dissociative electron capture by gaseous H3PO3 to form the HOPHO⁻ anion and neutral OH, parent molecule: phosphonic acid
functional: r²SCAN-D4//ωB97X-D3(BJ)
remark: not checked against measurements
thermochemical threshold at 0 K: 3.12 eV

dissociative electron ionisation of an isolated SO(OH) molecule into SO⁺, neutral OH and 2 outgoing electrons
functional: CCSD(T)//ωB97X-D3(BJ)
remark: not checked against measurements
thermochemical threshold at 0 K: 13.09 eV

the gas-phase dissociative electron attachment e⁻ + ZnH(OSiMe3) → Zn(OSiMe3)⁻ + H
functional: PBE0-D3(BJ)//ωB97X-D3(BJ)
remark: not checked against measurements
thermochemical threshold at 0 K: 1.49 eV

electron-induced dipolar dissociation of gaseous InH2(OH) into H⁻ and InH(OH)⁺
functional: B2GP-PLYP-D3(BJ)//ωB97X-D3(BJ)
remark: not checked against measurements
thermochemical threshold at 0 K: 9.43 eV

Br-atom loss on electron ionization of gaseous SiHFBr (products: SiHF⁺ + Br + 2 e⁻)
functional: ωB97M-V//ωB97X-D3(BJ)
remark: not checked against measurements
thermochemical threshold at 0 K: 11.93 eV

gas-phase dissociative electron attachment e⁻ + AlMe(nPr) → Al(nPr) + CH3⁻
functional: B2GP-PLYP-D3(BJ)//ωB97X-D3(BJ)
remark: not checked against measurements
thermochemical threshold at 0 K: 1.93 eV

gas-phase dissociative ionization e⁻ + Co(allyl)(CO)3 → Co(allyl)(CO)2 + CO⁺ + 2 e⁻
functional: ωB97M-V//ωB97X-D3(BJ)
remark: not checked against measurements
thermochemical threshold at 0 K: 15.08 eV

gas-phase dissociative electron attachment e⁻ + Ta(NEt)F3 → Ta(NEt)F2⁻ + F
functional: PBE0-D3(BJ)//ωB97X-D3(BJ)
remark: not checked against measurements
thermochemical threshold at 0 K: 5.10 eV

the gas-phase dissociative ionization e⁻ + GeCl2I → GeClI⁺ + Cl + 2 e⁻
functional: PBE0-D3(BJ)//ωB97X-D3(BJ)
remark: not checked against measurements
thermochemical threshold at 0 K: 11.52 eV

the gas-phase ion-pair formation e⁻ + W(NtBu)2(NMe2) → W(NtBu)2⁺ + NMe2⁻ + e⁻
functional: ωB97M-V//ωB97X-D3(BJ)
remark: not checked against measurements
thermochemical threshold at 0 K: 10.17 eV

gas-phase dissociative ionization e⁻ + Sb(OMe)3 → Sb(OMe)2 + OCH3⁺ (rearranged) + 2 e⁻
functional: B2GP-PLYP-D3(BJ)//ωB97X-D3(BJ)
remark: not checked against measurements
thermochemical threshold at 0 K: 10.42 eV

dissociative electron ionisation of an isolated Zr(CF3)Cl3 molecule into ZrCl3⁺, neutral CF3 and 2 outgoing electrons
functional: PBE0-D3(BJ)//ωB97X-D3(BJ)
remark: not checked against measurements
thermochemical threshold at 0 K: 10.47 eV

dissociative electron attachment to gas-phase SiH(NH2)3 forming NH2⁻ and SiH(NH2)2
functional: ωB97M-V//ωB97X-D3(BJ)
remark: not checked against measurements
thermochemical threshold at 0 K: 4.12 eV

the gas-phase dissociative electron attachment e⁻ + AlMeCl → AlCl + CH3⁻
functional: r²SCAN-D4//ωB97X-D3(BJ)
remark: not checked against measurements
thermochemical threshold at 0 K: 1.73 eV

gas-phase dissociative ionization e⁻ + GeMe3(SiMe3) → GeMe2(SiMe3)⁺ + CH3 + 2 e⁻
functional: PBE0-D3(BJ)//ωB97X-D3(BJ)
remark: not checked against measurements
thermochemical threshold at 0 K: 9.20 eV

gas-phase dissociative ionization e⁻ + MoO(Me-amd) → MoO⁺ + Me-amd + 2 e⁻, Me-amd: N,N'-dimethylacetamidinato
functional: ωB97M-V//ωB97X-D3(BJ)
remark: not checked against measurements; a ground state's spin is unsure
thermochemical threshold at 0 K: 12.13 eV